[HSE06-D3(BJ)//r2SCAN+rVV10] Ge(111) with a monolayer of H (one on each outermost Ge atom), etch step (*Ge)3GeCl + Cl2(g) → (*Ge)2GeCl2 + *GeCl (Cl2 breaking the Ge-Ge back bond), in-plane cell area of 1.25 nm² (remark: r2SCAN+rVV10 missed its lab check on barriers; a ligand bridges two atoms, which the equation doesn't show; a lower path may exist; other bonds change too): reverse barrier = 1.09 eV